Computed values

AlBNb₄ in No. 124, (101)-oriented surface, film thickness 7.7 Å
functional: DFT (r2SCAN)
E_vac − E_F: 3.79 eV

Co₄CuSc₅ in No. 123, (110)-oriented surface, film thickness 6.5 Å
functional: r²SCAN+rVV10
E_vac − E_F: 3.94 eV

CoLaNiP₂ in No. 119, (100)-oriented surface, film thickness 3.8 Å
functional: BEEF-vdW
E_vac − E_F: 4.67 eV

Hf4In2BN in P-3m1, (10-10) surface, 14.4 Å film
functional: DFT-PBEsol
E_vac − E_F: 3.79 eV

La₄N₂O in No. 166, (11-20)-oriented surface, film thickness 9.1 Å
functional: vdW-DF3-opt2
E_vac − E_F: 2.84 eV

Sc2HfCu, (110) film, about 9 Å thick (on the ordered crystal's own axes), with Mn for the outermost Cu
functional: HISS
E_vac − E_F: 3.51 eV

IrLa₃Pd₂Sn₃ in No. 189, (10-10)-oriented surface, film thickness 13.1 Å
functional: DFT-PBEsol
E_vac − E_F: 2.75 eV

ScNiAl2, (001) film, about 13 Å thick
functional: HISS
E_vac − E_F: 3.99 eV

BaCrCuTe₃ in No. 11, (010)-oriented surface, film thickness 6.3 Å
functional: DFT-PBEsol
E_vac − E_F: 3.72 eV

PdAu8 in I4/mmm, (110) surface, 12.2 Å film
functional: DFT-PBEsol
E_vac − E_F: 5.26 eV

GeMn₂ in No. 194, (10-10)-oriented surface, film thickness 10.7 Å
functional: DFT (r2SCAN)
remark: doubtful
E_vac − E_F: 4.28 eV

Au₂Pt₇ in No. 162, (0001)-oriented surface, film thickness 13.7 Å
functional: hybrid DFT (HSE06)
E_vac − E_F: 5.86 eV

CoNiZr₂ in No. 11, (010)-oriented surface, film thickness 4.0 Å
functional: DFT (r2SCAN)
E_vac − E_F: 3.93 eV

Si₆VW₂ in No. 139, (110)-oriented surface, film thickness 6.7 Å
functional: hybrid DFT (HSE06)
E_vac − E_F: 4.28 eV

HfNbSn in No. 139, (100)-oriented surface, film thickness 8.0 Å
functional: r²SCAN+SOC
E_vac − E_F: 4.35 eV

ScHf4Zn5 in P4/mmm, (110) surface, 9.2 Å film
functional: DFT-PBEsol
E_vac − E_F: 4.21 eV